[r2SCAN] amorphous InGaZnO4 (cooled at 3 K/ps), In atom (bonded to 5 O; 3.72 Å from the defect) at interstitial H (charge -1; as H on metal; nearest metals Zn at 1.6 Å, Zn at 1.8 Å, Ga at 2.8 Å, Ga at 3.0 Å and In at 3.1 Å) (remark: not checked against measurements; a learned potential made the glass; usually not the lowest form at this charge; without the cell's charged background, about 0.2 eV higher per unit of positive charge; with the core hole its sign may differ): initial-state In 1s core-level shift (CLS) from the mean In binding energy in the defect-free film = 0.00 eV, initial-state indium 1s core-electron binding energy minus that of the same atom without the defect = 0.05 eV